DFT results

compound  symmetry  case  theory  remark  result
La2Y3LuO9  P3m1  -3.6% uniaxial strain along [0001]  r2SCAN  -  elastic strain energy 6.946 meV atom⁻¹; uniaxial normal stress (compression negative) -3.932 GPa
Pt4CoCu5  C2/m  -  PBEsol  -  D(E) averaged from about 0.2 eV below to about 0.2 eV above EF 0.859 states/eV per atom; spin polarisation of the electronic states near the Fermi level -48.01 %; largest atomic spin magnetic moment 1.869 μ_B
carbon bisulfide  Pa-3  -  r2SCAN+D3(BJ)  -  calculated bandgap 3.43 eV
silver tetracyanoborate  P-43m  +1.6% (001) biaxial strain  HSE06  -  strong-absorption onset (α = 10 μm⁻¹) 6.129 eV; reflectance R at λ = 589 nm 4.612 %; optical constant n at 589 nm 1.547; extinction coefficient at 589 nm 0.000; optical constant n at 193 nm 1.909; extinction coefficient at 193 nm 0.457
Pb3Te2Br2  C2/m  -  PBEsol  -  atomic volume 36.4 Å3/atom
TlMnBr3  Pm-3m  on the lattice of TlMnCl3  HSE06  -  largest atomic spin magnetic moment 4.401 μ_B
Ni3AgSn3  Cm  -  PET-OMat-S (machine-learned potential)  without LO-TO splitting  top zone-centre optical mode 237 1/cm
Zn6Sn  R-3m  same cell size and shape as Ag6Sn  r2SCAN  -  ⟨dNN⟩ 2.653 Å; average Zn-site bond length (14 nearest neighbors) 3.062 Å
ScCrFe2C  P4/mmm  -  PBEsol  -  E_f -0.13 eV/atom
Ni4Al5  P-1  -  PBEsol  -  atomic volume 12.3 Å3/atom
Al2LaSi2  P4/mmm  -  AM05  -  E_f -0.45 eV/atom
La2PdCuGe2  P-6m2  -  PET-OMat-S (machine-learned potential)  -  E_f -0.80 eV/atom
GdCoPbSi2  Aem2  -  PBEsol+U  -  D(E) averaged from about 0.2 eV below to about 0.2 eV above EF 0.409 states/eV per atom; spin polarisation of the electronic states near the Fermi level 1.60 %; largest atomic spin magnetic moment 6.906 μ_B
NbAl6  C2/m  -1.6% uniaxial strain along [001]  PBEsol+DMFT  -  calculated bandgap 0.00 eV
Na4CdAs2  R-3m  -  PET-OMAD-S+D3(BJ) (machine-learned potential)  -  bulk elastic modulus 24 GPa
C10H4F3NO2S  P21/c  at 6 GPa  r2SCAN+D3(BJ)  -  softest optical mode frequency at q = 0 (negative if unstable) 29.32 1/cm